Compound, System, Theory, Remark, Total cross section for ionization by electron impact at 70 eV [Å²], Total cross section for ionization by electron impact at 100 eV [Å²], Total cross section for ionization by electron impact at 200 eV [Å²], Total cross section for ionization by electron impact at 500 eV [Å²], Total cross section for ionization by electron impact at 1000 eV [Å²]
gaseous OsOF, name: fluorooxoosmium, binary-encounter-Bethe (BEB) theory on G0W0 levels//ωB97X-D3(BJ), not checked against measurements, 8.43, 8.47, 7.17, 4.47, 2.78
gaseous AlPhCl, name: chloro(phenyl)aluminium, binary-encounter-Bethe (BEB) theory on G0W0 levels//ωB97X-D3(BJ), not checked against measurements, 20.8, 19.8, 15.2, 8.71, 5.23
gaseous SiF2(OtBu), name: (tert-butoxo)difluorosilicon, binary-encounter-Bethe (BEB) theory on G0W0 levels//ωB97X-D3(BJ), not checked against measurements, 17.0, 17.1, 14.2, 8.68, 5.35
gaseous Te(iPr)F, name: fluoro(isopropyl)tellurium, binary-encounter-Bethe (BEB) theory on G0W0 levels//ωB97X-D3(BJ), not checked against measurements, 14.8, 14.3, 11.3, 6.60, 4.00
gaseous HfCl3(StBu), name: (tert-butanethiolato)trichlorohafnium, binary-encounter-Bethe (BEB) theory on G0W0 levels//ωB97X-D3(BJ), not checked against measurements, 29.5, 28.3, 21.9, 12.5, 7.53
gaseous GeMeEt, name: ethyl(methyl)germanium, binary-encounter-Bethe (BEB) theory on G0W0 levels//ωB97X-D3(BJ), not checked against measurements, 13.7, 12.9, 9.79, 5.55, 3.31
gaseous ScCl2(NMe2), name: dichloro(dimethylamido)scandium, binary-encounter-Bethe (BEB) theory on Hartree-Fock orbitals with an ωB97M-V threshold, not checked against measurements, 17.0, 16.5, 13.0, 7.62, 4.61
gaseous WCl3Br2, name: dibromotrichlorotungsten, binary-encounter-Bethe (BEB) theory on G0W0 levels//ωB97X-D3(BJ), not checked against measurements, 23.7, 22.5, 17.1, 9.73, 5.81
gaseous CH2(SiMe3)2, name: bis(trimethylsilyl)methane, binary-encounter-Bethe (BEB) theory on G0W0 levels//ωB97X-D3(BJ), not checked against measurements, 29.6, 28.2, 21.7, 12.4, 7.44
gaseous SnF(OH)2, name: fluorodihydroxotin, binary-encounter-Bethe (BEB) theory on G0W0 levels//ωB97X-D3(BJ), not checked against measurements, 8.58, 8.70, 7.37, 4.57, 2.83
gaseous GeMe3(CH2tBu), name: trimethyl(neopentyl)germane, binary-encounter-Bethe (BEB) theory on G0W0 levels//ωB97X-D3(BJ), not checked against measurements, 28.5, 27.3, 21.1, 12.2, 7.30
gaseous SiH3(dmae), name: (2-dimethylaminoethoxy)silane, binary-encounter-Bethe (BEB) theory on G0W0 levels//ωB97X-D3(BJ), not checked against measurements, 19.8, 19.3, 15.3, 8.96, 5.43